Calculated properties

Compound; Space group; Method; Result
Y₂TaRu₅Si₂; P4/mbm; r2SCAN; "G-modulus 108 GPa; modulus of elasticity 275 GPa; Poisson's ratio 0.27; density 9.47 g cm⁻³; B 201 GPa; AU 0.06"
(NH₄)₂SrFe(CN)₆; P2₁/c; r²SCAN+rVV10; "3d orbital population per Fe atom (occupied states) 6.8; occupied Fe 3d band centre relative to the VBM -1.40 eV; 2p orbital population per C atom (occupied states) 2.4; occupied C 2p band centre relative to the VBM -3.81 eV; 2p orbital population per N atom (occupied states) 3.9; occupied N 2p band centre relative to the VBM -4.63 eV"